Computed values

At the r²SCAN+rVV10//rev-vdW-DF2 level, the reaction Al(MeCp)I2* → Al(MeCp)I* + I* on Al-terminated D023-ZrAl3(110) (remark: this method puts whole depositions too far uphill) shows a reaction energy with each species adsorbed separately of -0.33 eV.

At the optB86b-vdW on r²SCAN geometries level, interstitial vanadium diffusion in HfN (hafnium mononitride) (Fm-3m, no. 225) (remark: not checked against measurements) shows a migration energy for three-dimensional diffusion of 0.80 eV and a formation energy of the highest transition state for V migration, referenced to bulk V of 9.19 eV.

At the DD-PBE0 on HSE06 geometries level, Co on Hf's site in HfZrO4 (Pc) (polar orthorhombic phase, Hf and Zr in alternate (001) planes, charge -1, spin 2, about C1 symmetry, nucleus: Hf with 7 O at 2.02 to 2.31 Å, 3.7 Å from the atom with the most spin) (remark: hardly checked against measurements for such a metal; the isotropic part lacks core polarization) shows an isotropic hyperfine coupling constant of ¹⁷⁷Hf of 2.25 MHz and a dipolar ¹⁷⁷Hf hyperfine coupling constant T (A∥ = a<sub>iso</sub> + 2T) of 0.43 MHz.

At the DFT-r2SCAN level, an O atom (bonded to 2 Ga and 1 Zn at 1.81 to 1.94 Å) in amorphous Ga-Zn-O with Ga:Zn = 1:1 (defect-free, quenched sample 3) (remark: such values missed their lab check; a learned potential made the glass) shows an oxygen-17 quadrupolar coupling C_Q of -4.50 MHz and an asymmetry η<sub>Q</sub> of the quadrupole coupling tensor of 0.87.

According to optB88-vdW//rev-vdW-DF2, the reaction Ir(MeCp)(cod)* → Ir(MeCp)* + cod* on Ir(211) precovered with 5.5 H per nm² (1.82 nm² cell, cod: 1,5-cyclooctadiene) (remark: the same calculation in rev-vdW-DF2 missed its lab check on clean surfaces' barriers; the barrier may be far too high, as the path may not begin at the reactant's lowest pose; a lower path may have been missed; any barrier to entering the layer is left out) has a transition-state level on the energy profile, with the gas-phase reactant as zero of -2.05 eV.

According to PBEsol on rescaled r²SCAN geometries, (100) cleavage through a layer of substitutional Sn on Mo sites in Mo (molybdenum) (Im-3m, no. 229) (2.52 Sn per nm² or 1 per 4 primitive cells of the plane, neutral cell, cut between atomic planes 1.58 Å apart) (remark: not checked against measurements; may be of another magnetic state) has a relaxed work of separation W<sub>sep</sub> (both surfaces combined) of 5.88 J/m².

At the r²SCAN+rVV10 level, polar o-HfO<sub>2</sub> with 6.25% of the cations replaced by La and 1.56% of the O sites left vacant as compensation ((001) film at +1% biaxial strain, one quasi-random Hf30La2O63 cell, uniform polarization reversal through the tetragonal structure) (remark: this method missed its lab check; the tetragonal structure is no minimum here, so the path may pass by others; real films switch at far lower fields) shows a forward-switching intrinsic E<sub>c</sub>, from the steepest gradient of the energy–polarization path of 13.0 MV/cm and an E<sub>c</sub>,int from the path's maximum slope, backward direction of 10.0 MV/cm.

According to HSE06 on r²SCAN geometries, an O atom (bonded to 3 In and 1 Zn at 2.02 to 2.44 Å) in amorphous In-Zn-O with In:Zn = 1:1 (defect-free, quenched sample 7) (remark: such values missed their lab check; a learned potential made the glass) has an oxygen-17 quadrupolar coupling C_Q of 3.14 MHz.

At the r²SCAN on HSE06 geometries level, the point defect Sr<sub>Ga</sub> in wurtzite gallium(III) nitride (P6<sub>3</sub>mc, no. 186) (charge 0, spin 1/2, about Cs symmetry, nucleus: Ga with 4 N at 1.93 to 1.95 Å, 3.29 Å from the atom with the most spin) (remark: the isotropic part lacks core polarization; in a test radical the isotropic part was over 25% off the all-electron value) shows a ⁶⁹Ga isotropic hyperfine coupling of -8.64 MHz and an anisotropic part (A∥ − a<sub>iso</sub>)/2 of the ⁶⁹Ga hyperfine interaction of 0.57 MHz.

According to r²SCAN ΔSCF on r²SCAN+rVV10 geometries, a surface O atom (bonded to Ga and In, and to Al of the adsorbate; 1.2 Å below the adsorbate-free surface's top heavy atom) beside the adsorbed product of the step O-H* + O-AlEt2* → (O)2AlEt* + C2H6 (earlier: AlEt3 monomer binds at O-H and loses Et as C2H6) on amorphous InGaZnO<sub>4</sub> with 6.9 OH groups/nm² (coverage 0.86 per nm²) (remark: its lab check passed, but had no case like this; one small patch, and a learned potential made the glass; the surface is metastable, as it has a lower form; the product may have lower forms) has an O 1s binding energy (referenced to the vacuum level of the adsorbate-free surface, calibrated to one measured line) of 535.27 eV, an O 1s chemical shift referenced to the substrate's own O 1s line of 0.72 eV, an O 1s initial-state shift vs. the substrate line of 0.13 eV and a final-state (screening) contribution to the O 1s binding energy shift from the substrate line of 0.59 eV.

According to DFT-HSE06, the point defect Os<sub>Ti</sub> in tetragonal strontium titanium oxide (I4/mcm, no. 140) (charge +3, spin 1/2, about C1 symmetry, nucleus: O with 1 Os at 1.89 Å, 1 Ti at 2.12 Å and 2 Sr at 2.76 to 2.82 Å, 1.89 Å from the atom with the most spin, mean of 2 alike) (remark: some of the distortion may be the host's own) has a ¹⁷O A-tensor eigenvalue of smallest magnitude of 9.18 MHz, an oxygen-17 hyperfine interaction tensor eigenvalue with the middle absolute value of 9.96 MHz, a ¹⁷O principal hyperfine coupling constant (largest in magnitude) of -37.5 MHz and a core correction A<sub>1c</sub> to the ¹⁷O Fermi-contact hyperfine coupling of 12.6 MHz.

At the PBEsol on HSE06 geometries level, the point defect Os<sub>Al</sub> in α-aluminium oxide (charge +1, spin 1, about C1 symmetry, nucleus: Al with 6 O at 1.83 to 2.00 Å, 2.87 Å from the atom with the most spin) (remark: not fully relaxed) shows an e²qQ/h of ²⁷Al of -2.61 MHz and a net spin within the atom's Voronoi cell of 0.006 electrons.

According to r²SCAN+rVV10, MoF<sub>6</sub> at the clean hexagonal La<sub>2</sub>O<sub>3</sub>(0001) surface (coverage 0.83 per nm², reacted: split into MoOF5 (with O from the surface, on La) and F (on La), 1 Mo-F bond opened) (remark: not checked against measurements; other products may be lower) has a reactive adsorption energy relative to the gas-phase molecule (negative = exothermic) of -4.04 eV.

According to r²SCAN with a full core hole, an O atom (neighbours Ga at 1.86 Å (which has 4 O), Ga at 1.89 Å (4 O), In at 2.17 Å (7 O); 3.36 Å from the defect) at an O vacancy (charge +2; the missing O was bonded to 1 Ga and 2 Zn; nearest metals Zn at 2.3 Å, Zn at 2.4 Å, Zn at 2.9 Å, Ga at 3.0 Å and Ga at 3.1 Å) in amorphous In-Ga-Zn-O (In:Ga:Zn = 1:3:6) (1 eV broadening, energy scale calibrated to ZnO's measured peak) (remark: not checked against measurements; a learned potential made the glass; includes a lasting rearrangement of the glass) has an O K-edge absorption cross section at the 1st of 3 peaks of 1.44 Mb, an O K-edge absorption cross section at the 2nd of 3 peaks of 0.93 Mb and an O K-edge XANES intensity at the top of peak 3 of 3 (as a cross section) of 0.39 Mb.

At the RPBE on r²SCAN geometries level, Mn on V's site in V2N (P-31m) (rich limits set by the pure elements or spontaneous vacancies, ignoring other compounds) (remark: not checked against measurements) shows a Mn impurity formation energy in the V-rich limit, referenced to bulk Mn of 1.16 eV and a Mn impurity formation energy in the N-rich limit, referenced to bulk Mn of -0.12 eV.

At the r²SCAN+rVV10//rev-vdW-DF2 level, the reaction TiCpCl3* → TiCpCl2* + Cl* on Si/Ti-terminated Ti5Si3(0001) (remark: the same calculation in rev-vdW-DF2 missed its lab check; run without spin, with rev-vdW-DF2's change with spin added; the program warned about an electronic state; the path may rise further; it probably has a faster way to split; only an estimate, as no saddle converged) shows a transition-state energy relative to the adsorbed reactant of 0.01 eV and a transition-state level on the energy profile, with the gas-phase reactant as zero of -2.68 eV.

According to LAK on r²SCAN geometries, an O atom (bonded to 1 In and 2 Ga; 3.52 Å from the defect) at an O vacancy (charge +2; the missing O was bonded to 1 In and 2 Ga; nearest metals Ga at 2.1 Å, In at 2.3 Å, Ga at 2.4 Å, Ga at 3.0 Å and In at 3.5 Å) in amorphous In-Ga-O with In:Ga = 1:1 (remark: such values missed their lab check; a learned potential made the glass) has an oxygen-17 quadrupolar coupling C_Q of 6.66 MHz.

At the DFT-r2SCAN level, P on Si's site next to a vacancy of Si in HfSiO4 (I41/amd) (charge -3) (remark: such values missed their lab check) shows an initial-state ΔBE(O 1s) vs. defect-free crystal (single atom at r = 1.4 Å from defect center) of -1.77 eV, an initial-state ΔBE(O 1s) vs. defect-free crystal (single atom at r = 1.5 Å from defect center) of -1.87 eV, an initial-state ΔBE(O 1s) vs. defect-free crystal (single atom at r = 1.7 Å from defect center) of -1.79 eV, an initial-state ΔBE(O 1s) vs. defect-free crystal (single atom at r = 2.4 Å from defect center) of -1.82 eV, an average initial-state O 1s core-level shift (CLS, binding-energy scale) from pristine bulk for 2 atoms in the shell 2.6 Å from the defect center, lower in value of the shell's 2 environments of -1.85 eV and an O 1s BE(defective) − BE(pristine), initial state only, single atom, higher-valued of 2 kinds of site at 2.6 Å from the defect centre of 0.19 eV.

At the transition-state theory with Eckart tunneling on ωB97M-V//ωB97X-D3(BJ) level, the ligand-exchange reaction Si(CH<sub>3</sub>)<sub>3</sub>(N(CH<sub>3</sub>)<sub>2</sub>) + GeH<sub>4</sub> → SiH(CH<sub>3</sub>)<sub>2</sub>(N(CH<sub>3</sub>)<sub>2</sub>) + GeH<sub>3</sub>CH<sub>3</sub> in the gas phase (remark: not checked against measurements) shows a base-10 logarithm of the high-pressure-limit probability of reaction per collision at 100 °C of -49.8, a base-10 logarithm of the high-pressure-limit probability of reaction per collision at 200 °C of -40.3, a base-10 logarithm of the high-pressure-limit probability of reaction per collision at 300 °C of -34.2 and a base-10 logarithm of the high-pressure-limit probability of reaction per collision at 400 °C of -29.8.

According to r²SCAN+rVV10, cation-codoped polar orthorhombic HfO<sub>2</sub> containing Y (6.25% of cation sites) and Nb (6.25% of cation sites) ((001) film at -2% biaxial strain, one quasi-random Hf28Y2Nb2O64 cell, uniform polarization reversal through the tetragonal structure) (remark: not checked against measurements) has a ferroelectric switching barrier of 69.5 meV per formula unit, an energy of the switched state relative to the initial state, with the dopant sites unchanged of -3.7 meV per formula unit and a ½ΔP on switching, c-axis component of 60.1 μC/cm2.

According to optB86b-vdW on r²SCAN geometries, vacancy-assisted Si migration in NbAl<sub>3</sub> (niobium trialuminide) (I4/mmm, no. 139) (on Al's site, paired with a vacancy of Al) (remark: the same calculation in r2SCAN missed its lab check) has a Q at fixed vacancy concentration of 0.73 eV.

According to r²SCAN ΔSCF on HSE06 geometries, an In atom (bonded to 5 O at 2.01 to 2.33 Å; 4.0 Å from the defect's centre; 0.7 Å into the amorphous SiO2 from the interface) at an O vacancy with added N (charge +5; 2.1 Å into the amorphous InGaZnO4 from the interface) in a stack of amorphous SiO<sub>2</sub>/amorphous InGaZnO<sub>4</sub> heterostructure (remark: atoms' shifts narrowly missed their lab check; one small model of the interface; includes a wider rearrangement of the stack; an unsure alignment; atoms move off their sites; the passivant doesn't stay bonded at the defect; a final state kept from drawing electrons into an empty level) has an In 3d BE shift vs. the same atom without the defect of 2.20 eV.

According to binary-encounter-Bethe (BEB) theory on G0W0 levels//ωB97X-D3(BJ), gaseous Mo(CO)2(CNMe) (name: dicarbonyl(methyl isocyanide)molybdenum) (remark: not checked against measurements) has an electron-impact total ionization cross section (TICS) at 50 eV of 20.4 Å², an electron-impact total ionization cross section (TICS) at 70 eV of 21.4 Å², an electron-impact total ionization cross section (TICS) at 100 eV of 20.9 Å², an electron-impact total ionization cross section (TICS) at 200 eV of 16.8 Å², an electron-impact total ionization cross section (TICS) at 500 eV of 10.0 Å² and an electron-impact total ionization cross section (TICS) at 1000 eV of 6.11 Å².

At the PBE0-D3(BJ)//ωB97X-D3(BJ) level, the gas-phase dissociative ionization e⁻ + Sc(NEtMe)2(OH) → Sc(NEtMe)(OH)⁺ + NEtMe + 2 e⁻ (remark: not checked against measurements) shows a reaction threshold energy from thermochemistry at 0 K of 8.81 eV.